DFT results

| Crystal | Space group | Method | Bulk modulus B0 [GPa] |
|---|---|---|---|
| orthorhombic SnZnAu2La2 | Pmc2_1, #26 | DFT (r2SCAN) | 72 |
| tetragonal Li2CN2 | P4_2/mnm, #136 | DFT (r2SCAN) | 48 |